orthorhombic O4 Ta1 V1 in #65 was studied in r2SCAN+U, where its Ta-site Vzz equals 22.6 ×10²¹ V/m², its EFG asymmetry parameter η at the Ta site equals 0.95, its absolute value of the nuclear quadrupole coupling constant of tantalum equals 1736 MHz, its Ta NQR frequency ν_NQR (highest line) equals 336 MHz, its V-site Vzz equals 8.31 ×10²¹ V/m² and its EFG asymmetry parameter η at the V site equals 0.25.
Within r2SCAN+rVV10, monoclinic Br8 Ge3 In2 in #12 is found to have an E_form of -0.57 eV atom⁻¹.